Calculated properties

tetragonal PtPd3Co4 in I4/mmm was studied in r²SCAN, where its calculated band gap equals 0.0 eV.

monoclinic In2PbCl2Br2 in C2/m (-1.2% biaxial strain in the (001) plane) was studied in rVV10, where its volume equals 33 Å³ per atom.

BiSbO4 in I41/amd was studied in WC, where its calculated smallest direct gap equals 2.328 eV.

Within TASK, C10H15N3O8 in P1 (at 2 GPa) (remark: doubtful) is found to have a mean electron mass of 4.43 electron masses.

monoclinic Fe2S3 in C2/m was studied in r²SCAN, where its density of states within about 0.2 eV of the Fermi level equals 0.597 states/eV per atom, its spin polarisation near the Fermi level equals -66.28 % and its largest spin moment on one atom equals 3.290 μB.

Within HSE06, monoclinic Ca4H6BrCl in C2/m is found to have a lattice constant a of 15.07 Å, a lattice constant b of 3.879 Å, a lattice constant c of 6.731 Å, a density of 2.657 g/cm³, a mean distance to the nearest neighbour of 2.415 Å and a β of the conventional cell of 116.5 °.

orthorhombic AgCuHgGeSe4 in Ama2 (-2.4% uniaxial strain along [100]) was studied in HSE06, where its calculated band gap equals 0.0 eV.

Zr2HfPdSi4 in Pm (+3.6% uniaxial strain along [100]) was studied in r²SCAN, where its longest distance from Zr to its first shell of neighbours equals 3.100 Å and its mean transverse strain equals -1.619 %.

TaRhNi2 in P4/mmm was studied in HSE06, where its elastic Debye temperature equals 438.4 K.

orthorhombic Cs2Cu2HfSe4 in C222 was studied in PET-OMat-S (machine-learned potential), where its energy of formation equals -1.0 eV per atom.

ZrPd6Ga in Amm2 (+0.5% biaxial strain in the (001) plane) was studied in HISS, where its density of states within about 0.4 eV of the Fermi level equals 0.185 states/eV per atom.

tetragonal Cu5Zn4In in P4/mmm (-1.6% uniaxial strain along [110]) was studied in PBEsol, where its density of states within about 0.2 eV of the Fermi level equals 0.226 states/eV per atom, its energy relative to the unstrained cell equals 1.316 meV/atom and its uniaxial stress, positive in tension equals -2.222 GPa.